DFT results

At the PBEsol on HSE06 geometries level, Al on Sn's site next to Ta on Sn's site in rutile SnO2 (space group P42/mnm) (charge +1, spin 1/2, about Cs symmetry, nucleus: Sn with 6 O at 2.07 to 2.08 Å, 4.6 Å from the atom with the most spin) (remark: the isotropic part lacks core polarization) shows an isotropic component of the tin-119 hyperfine tensor of 34.6 MHz and an axial component b of the tin-119 hyperfine tensor (A∥ = A_iso + 2b) of 0.53 MHz.